Task: estimate the DFT-r2SCAN result for Y6NiSe5 [C2/m].
Answer: absorption cross section per particle volume (C_abs/V) for a small sphere immersed in water, 400 to 700 nm 17 μm²/μm³ and absorption cross section per particle volume (C_abs/V) for a small sphere immersed in water, 700 to 1350 nm 11 μm²/μm³

Q: What does DFT-r2SCAN give for ordered Nb3Ga0.5Al0.5 [Pm-3]?
A: The absorption cross section per particle volume (C_abs/V) for a small sphere immersed in water, 400 to 700 nm is 11 μm²/μm³ and the absorption cross section per particle volume (C_abs/V) for a small sphere immersed in water, 700 to 1350 nm is 4.6 μm²/μm³.

Task: estimate the DFT-r2SCAN result for Pt3ZnB [R-3m].
Answer: absorption cross section per particle volume (C_abs/V) for a small sphere immersed in water, 400 to 700 nm 14 μm²/μm³ and absorption cross section per particle volume (C_abs/V) for a small sphere immersed in water, 700 to 1350 nm 4.1 μm²/μm³

Q: What does DFT-r2SCAN give for LaCu4AsP2 [P4/nmm]?
A: The absorption cross section per particle volume (C_abs/V) for a small sphere immersed in water, 400 to 700 nm is 10 μm²/μm³ and the absorption cross section per particle volume (C_abs/V) for a small sphere immersed in water, 700 to 1350 nm is 3.1 μm²/μm³.

Q: What does DFT-r2SCAN give for MnZn2 [I4/mmm]?
A: The absorption cross section per particle volume (C_abs/V) for a small sphere immersed in water, 400 to 700 nm is 19 μm²/μm³ and the absorption cross section per particle volume (C_abs/V) for a small sphere immersed in water, 700 to 1350 nm is 5.5 μm²/μm³.

Q: What does DFT-r2SCAN give for ordered CaGa1.5Al2.5 [P-4m2]?
A: The absorption cross section per particle volume (C_abs/V) for a small sphere immersed in water, 400 to 700 nm is 8.8 μm²/μm³ and the absorption cross section per particle volume (C_abs/V) for a small sphere immersed in water, 700 to 1350 nm is 4.6 μm²/μm³.

Task: estimate the DFT-r2SCAN result for ordered ZrGa0.5Al2.5 [Pbam].
Answer: absorption cross section per particle volume (C_abs/V) for a small sphere immersed in water, 400 to 700 nm 15 μm²/μm³ and absorption cross section per particle volume (C_abs/V) for a small sphere immersed in water, 700 to 1350 nm 6.1 μm²/μm³

Q: What does DFT-r2SCAN give for Ta4RhPt3 [C2/m]?
A: The absorption cross section per particle volume (C_abs/V) for a small sphere immersed in water, 400 to 700 nm is 12 μm²/μm³ and the absorption cross section per particle volume (C_abs/V) for a small sphere immersed in water, 700 to 1350 nm is 5.2 μm²/μm³.

Task: estimate the DFT-r2SCAN result for Sc4RhInGa2 [R-3m].
Answer: absorption cross section per particle volume (C_abs/V) for a small sphere immersed in water, 400 to 700 nm 14 μm²/μm³ and absorption cross section per particle volume (C_abs/V) for a small sphere immersed in water, 700 to 1350 nm 6.7 μm²/μm³

Q: What does DFT-r2SCAN give for Sc2ZrNbO [P4/mmm]?
A: The absorption cross section per particle volume (C_abs/V) for a small sphere immersed in water, 400 to 700 nm is 16 μm²/μm³ and the absorption cross section per particle volume (C_abs/V) for a small sphere immersed in water, 700 to 1350 nm is 5.4 μm²/μm³.

Task: estimate the DFT-r2SCAN result for ScTiCu4ZnGa [P4/mmm].
Answer: absorption cross section per particle volume (C_abs/V) for a small sphere immersed in water, 400 to 700 nm 16 μm²/μm³ and absorption cross section per particle volume (C_abs/V) for a small sphere immersed in water, 700 to 1350 nm 6.5 μm²/μm³

Task: estimate the DFT-r2SCAN result for ZrNiZnIn [F-43m].
Answer: absorption cross section per particle volume (C_abs/V) for a small sphere immersed in water, 400 to 700 nm 11 μm²/μm³ and absorption cross section per particle volume (C_abs/V) for a small sphere immersed in water, 700 to 1350 nm 5.0 μm²/μm³